DFT results

Q: What does r2SCAN give for NdTaO4 (P21/c)?
A: The Nd 5d orbital occupancy per atom is 1.1, the DOS-weighted average of E − E_VBM over occupied Nd 5d states is -2.44 eV, the Ta 5d orbital occupancy per atom is 2.3, the DOS-weighted average of E − E_VBM over occupied Ta 5d states is -3.43 eV, the O 2p orbital occupancy per atom is 4.9 and the DOS-weighted average of E − E_VBM over occupied O 2p states is -1.91 eV.

Task: estimate the r2SCAN+rVV10 result for Ce2 Pa1 S6 Tl2 (C2/m).
Answer: Pa 6d orbital occupancy per atom 2.4, Pa 5f orbital occupancy per atom 1.8, DOS-weighted average of E − E_VBM over occupied Pa 5f states -1.37 eV, S 3p orbital occupancy per atom 4.5 and DOS-weighted average of E − E_VBM over occupied S 3p states -3.47 eV

Q: What does r2SCAN give for Ga9 In2 Zn1 (P4/mmm)?
A: The Ga 4s orbital occupancy per atom is 1.2, the centroid of the occupied Ga 4s PDOS (EF = 0) is -5.63 eV, the Ga 4p orbital occupancy per atom is 2.0 and the centroid of the occupied Ga 4p PDOS (EF = 0) is -4.05 eV.

Task: estimate the r2SCAN result for FeRu5Ga6 (Immm).
Answer: Ga 4p orbital occupancy per atom 2.1 and centroid of the occupied Ga 4p PDOS (EF = 0) -4.22 eV